O vacancy near the interface of SiO$_2$ on polar 4H-SiC surfaces, 5.6 Å into the amorphous SiO2 from interface 2, the C face, (000-1), of 4H-SiC against SiO2, total charge 0, reaction: Si-Si + H2 → Si-H + H-Si by r²SCAN+rVV10 (remark: one path at one site in one model; not checked against measurements) → energy barrier from the initial state to the transition state 2.45 eV, reverse barrier 2.88 eV, total-energy change from initial to final state -0.43 eV
a Si dangling bond (backed by three Si) near the interface of HfO2 on Si(001), 0.6 Å into the Si from interface 1, the upper (001) face of Si against HfO2, total charge 0, reaction: Si• + HCl → Si-Cl + H by r2SCAN (remark: one path at one site in one model; the bonds that change differ from those named; the released atom ends up bonded, not free; more than one step, with one saddle converged; not checked against measurements) → energy barrier from the initial state to the transition state 0.02 eV, reverse barrier 1.41 eV
SiO$_2$ on fully strained Si$_{0.75}$Ge$_{0.25}$(110) (a$_∥$ = a_Si), Si dangling bond (backed by three Si, a centre of the Pb family) near the interface, 0.7 Å into the Si0.75Ge0.25 from interface 2, total charge 0, reaction: Si• + HF → Si-F + H by LC-ωPBE (remark: one path at one site in one model; the released atom ends up bonded, not free; not checked against measurements) → energy barrier from the initial state to the transition state 1.16 eV, reverse barrier 1.25 eV, total-energy change from initial to final state -0.08 eV
Ge dangling bond backed by two Si and one Ge near the interface of SiO$_2$ on relaxed Si$_{0.5}$Ge$_{0.5}$(001), 0.5 Å into the Si0.5Ge0.5 from interface 2, total charge 0, reaction: Ge-H + HCl → Ge-Cl + H2 by HSE06 (remark: one path at one site in one model; the start differs between HSE06 and r2SCAN; not checked against measurements) → energy barrier from the initial state to the transition state 1.42 eV, total-energy change from initial to final state 0.29 eV